Computed values

Formula; Symmetry; Method; Result
W3Cr; Fm-3m; r2SCAN; lattice constant a 6.202 Å
intermetallic HfPd₅Al; #123; r2SCAN; "lattice constant a 4.009 Å; lattice constant c 6.924 Å"